First-principles data

Compound  Symmetry  Theory  Remark  O₂ release energy [eV per molecule]
IrYNaO₄  Amm2, orthorhombic  r2SCAN  the crystal is unstable  2.48